Simulation summary

According to RPBE//rev-vdW-DF2, RuO(EtCp) adsorbed on Ru(10-15) (remark: the same calculation in rev-vdW-DF2 missed its lab check) has an energy of formation from Ru(s), CH$_{4}$(g), H$_{2}$O(g) and H$_{2}$(g) of 7.40 eV. At the rev-vdW-DF2 level, Mo(321) with adsorbed Mo(OH) (remark: this method missed its lab check; some starts fell apart, so it may be short-lived) shows a formation energy relative to Mo(s), H$_{2}$O(g) and H$_{2}$(g) of -1.07 eV. At the DFT (r2SCAN) level, a-InGaZnO$_{4}$:Cl_i (at a site where it rests at charge -1 as a chloride ion, with Cl bonded to In at 2.65 Å, Zn at 2.75 Å, Zn at 2.75 Å, In at 2.95 Å, Fermi level at the conduction band minimum, against ½Cl2) (remark: a learned potential made the glass; not checked against measurements; one site in one model) shows a defect formation energy, q = -1 of -1.06 eV.